Compound	Symmetry	Method	Calculated band gap [eV]
Ni8Bi8O23	Pmc21	r2SCAN+U	1.35